H-terminated Si(001)-(2×1) under −3.0% in-plane strain, reaction SiH2(g) + H* → SiH3* (insertion in a surface bond) at a surface Si atom, 2.22 nm² simulation cell; ωB97M-V//r2SCAN+rVV10 with a CCSD(T) cluster correction (remark: not checked against measurements; a structure isn't fully relaxed); pre-reaction adsorption energy, negative when bound: -0.90 eV; reaction energy relative to the separated reactants: -2.74 eV
amorphous SiO2 surface with a coverage of 4.1 OH/nm², etch step (*O)2Si(OH)2 + H2O(g) → (*O)Si(OH)3 + *OH (H2O breaking the Si-O back bond; once the site has reacted with 1 H2O), scission of the 1.63 Å bond at the Si with starting Si-O bonds of 1.61, 1.63, 1.63 and 1.63 Å, in-plane cell area 1.45 nm²; r2SCAN+rVV10 (remark: not checked against measurements; one patch of a glass that a learned potential made; one site of one small amorphous model; the surface is metastable, as it has a lower form); initial-state adsorption energy Ead (negative for binding): -0.76 eV; reaction energy from separated reactants to product: -0.26 eV; ΔE_rxn (separated reactants → product, best site found): -0.39 eV